pristine W(110), F atom (bonded to W; F-W 1.84 Å; one of 2 alike) of intact adsorbed WF6, surface coverage 0.88 nm⁻²; PBEsol ΔSCF on r²SCAN+rVV10 geometries (remark: not checked against measurements; at best metastable, as a reacted form is lower); F 1s BE shift (after adding the work function of the surface without adsorbates, reference: F attached to W in WF6 vapor) -3.64 eV
bare Ru(0001) surface, band of the antisymmetric Ti-N stretch of N bonded to two C, Ru and Ti (mixed with the skeletal bend at N bonded to two C, Ru and Ti; one mode per cell) at the reacting site after the step Ti(NMe2)4 → Ti(NMe2)3* + NMe2*, computational cell 1.0 nm² in area; DFT-PBEsol (remark: not checked against measurements; the product may have lower forms); infrared intensity per cell for polarization perpendicular to the surface 0.4 km/mol
3C-SiC, interstitial Pt atom, charge state +2; DFT-PBEsol (remark: from a small supercell, whose images affect the defect strongly); smallest eigenvalue of the on-site force-constant matrix of Pt 15.2 eV/Å²; intermediate principal value of the onsite force-constant tensor Φii of the platinum atom 30.5 eV/Å²; on-site IFC of Pt (stiffest axis) 38.3 eV/Å²
parallel bilayer of CdI2-type ZnBr2 on HfSe2 sliding from AbC AbC to AbC BcA stacking, stacking notation starts at the bottom, capitals mark anions, common in-plane lattice imposed on the layers; r²SCAN+rVV10 (remark: not checked against measurements); lattice constant 3.739 Å; in-plane strain εxx = εyy of the HfSe2 layer -0.26 %; biaxial strain of the CdI2-type ZnBr2 layer 0.40 %; change in the potential step ΔV = V(vacuum above) − V(vacuum below) -42.0 mV; magnitude of ΔP_2D/2 on switching (out-of-plane dipole per unit area) 0.186 pC/m; E_bind in the AbC AbC stacking 14.69 meV Å⁻²